polar o-phase (Pca21) ZrO2 (010) film with 6 layers of metal ions and vacuum on both sides, polar axis c, with 3 H2O taken up on each face per 27 Å² cell; r2SCAN+rVV10 (remark: not checked against measurements); surface stress along the cell's 5.08 Å edge (positive if tensile) -1.08 N/m; surface stress perpendicular to the cell's 5.08 Å edge (positive if tensile) -0.70 N/m; magnitude of the shear surface stress along the cell's 5.08 Å edge 0.30 N/m